First-principles data

| crystal | space group | case | method | remark | result |
|---|---|---|---|---|---|
| pyrargyrite Ag3SbS3 | R3c | -2.4% biaxial strain in the (0001) plane | PBEsol | - | out-of-plane strain ε⊥ for the (0001) orientation 4.143 % |
| GeSi3C3Sn | Cm | - | r2SCAN | - | minimum first-shell distance around Ge 2.271 Å; longest center-to-vertex distance in the Ge coordination polyhedron 2.496 Å |
| BiSbS2 | P3m1 | - | LDA | - | formation energy from the elements -0.28 eV atom⁻¹ |
| ordered Zn0.5Cd0.5Te | P-4m2 | +3.6% biaxial strain in the (001) plane | LDA | without LO-TO splitting | maximum zone-center phonon frequency (no LO-TO splitting) 169 1/cm |